Calculated properties

Ag3PtAu4Al8 (P1) / r2SCAN (remark: doubtful: the cell and its end members may not have kept one structure) / excess enthalpy over a mechanical mixture of P-1 AgAuAl2 and P-1 PtAuAl2: 1.414 meV/atom